Calculated properties

Formula	Space group	Theory	Theoretical band gap [eV]
Cl6CsHg2Sc	I-4m2	DFT-HSE06	2.80
CaLa2Bi2Te3	I4/mmm	DFT-r2SCAN	0.00
AuMn2NaP2	I4mm	DFT-HSE06	1.19
Li2TiWO6	R3	DFT-HSE06	5.22